DFT results

compound	case	method	remark	result
aqueous-phase silicon–oxygen bond scission by H3PO4 in silicon oxynitride modeled as the Si(OH)3-OSi(NH2)3 cluster	3 further explicit waters, etchant at 1 mol/L, associative path	r²SCAN-D4/SMD//B3LYP-D4	this method missed its lab check	ΔG‡ at 25 °C (maximum rise in G from the reactants or any prior minimum) 63.1 kJ/mol; log10 of the Eyring rate constant per bond (s⁻¹) at 25 °C and 1 M etchant 1.7
H at an O vacancy site in amorphous Ga Zn oxide with Ga and Zn in the atomic ratio 1:5	mean over sites	HISS + transition-state theory with r²SCAN prefactors	a learned potential made the glass; not checked against measurements	common logarithm of the jump frequency in s⁻¹, lowest-barrier step from H on a metal to a hydroxyl group, charge +1, 100 °C -7.7; common logarithm of the jump frequency in s⁻¹, lowest-barrier step from H on a metal to a hydroxyl group, charge +1, 250 °C -1.8; common logarithm of the jump frequency in s⁻¹, lowest-barrier step from H on a metal to a hydroxyl group, charge +1, 400 °C 1.6